DFT results

DFT (r2SCAN) run on Pt4NiCu3 (P4/mmm), +1.5% uniaxial strain along [100] finished: calculated band gap E_g = 0.0 eV